First-principles data

The (0001) surface of rhombohedral LaOF (R-3m) (20.1 Å film) was studied in HSE06@PBE, where its electron affinity χ equals 0.75 eV.